Calculated properties

| Crystal | Symmetry | Theory | Wavelength (dip in reflectance) [nm] | Reflectance (dip in reflectance) [%] |
|---|---|---|---|---|
| SrZnAl | No. 62 | DFT (r2SCAN) | 450 | 51 |
| Na4Pt3 | No. 191 | DFT (r2SCAN) | 440 | 43 |
| L21 LaAu2In | - | DFT (r2SCAN) | 450 | 31 |
| Ba4AgAu | P4/mmm | DFT (r2SCAN) | 450 | 13 |
| ScZrNi4In2 | P-6m2 | DFT (r2SCAN) | 600 | 40 |
| SrPdGa2 | No. 166 | DFT (r2SCAN) | 420 | 28 |
| FeAuAl2 | No. 123 | DFT (r2SCAN) | 510 | 48 |
| BaPtCuSb2 | No. 129 | DFT (r2SCAN) | 610 | 34 |
| La3Ir2Zn4 | No. 12 | DFT (r2SCAN) | 560 | 48 |
| Hf4CuAlN2 | No. 187 | DFT (r2SCAN) | 540 | 44 |
| Zr3Ir2PdZn3 | No. 189 | DFT (r2SCAN) | 630 | 48 |
| Pd4GaAl3 | No. 166 | DFT (r2SCAN) | 510 | 26 |
| ScMgIrCu | No. 216 | DFT (r2SCAN) | 460 | 42 |
| Rh6In2N | No. 225 | DFT (r2SCAN) | 450 | 44 |
| Mg5IrAu | P4/mmm | DFT (r2SCAN) | 480 | 55 |
| ScAuSi | P-62m | DFT (r2SCAN) | 450 | 46 |